First-principles data

* VSb₄O₁₂ (No. 1): r2SCAN+U shifted to the HSE06 gap refractive index at long wavelengths 2.05, electronic permittivity 4.21, refractive index at 589 nm 2.12, birefringence at long wavelengths 0.085, birefringence at 589 nm 0.101, Abbe number 19
* NH₄SCN (No. 14): r2SCAN+rVV10 shifted to the HSE06 gap refractive index at long wavelengths 1.76, electronic permittivity 3.10, refractive index at 589 nm 1.80, birefringence at long wavelengths 0.285, birefringence at 589 nm 0.315, Abbe number 28; vs measured: refractive index = 1.685 (at 589 nm, middle principal value, 298 K)